DFT results

According to r2SCAN molecular dynamics, one impact of a neutral 6.8 eV Xe atom on adsorbate-free Pt(111) (incident at 30° from the normal, on a line that passes 1.91 Å from Pt at the top and 0.58 Å from Pt at the top, slab at 0 K) (remark: one trajectory, not a mean) has a maximum depth reached by the incident Xe (zero at the highest slab atom, positive into the slab) of -1.66 Å, a minimum projectile–Pt distance along the trajectory of 2.17 Å and a highest recoil energy among the slab's platinum atoms of 1.86 eV.